compound	symmetry	functional	average volume per atom [Å3/atom]
ZrSnTe4	Cmc21	rev-vdW-DF2	31.7